{"formula": "Zr7GaC8", "sg": "Fm-3m", "case": "no spin", "xc": "r2SCAN", "density ρ [g/cc]": 6.48, "cohesive energy per atom [eV atom⁻¹]": 7.10, "total DOS at the Fermi energy [per eV per atom]": 0.339}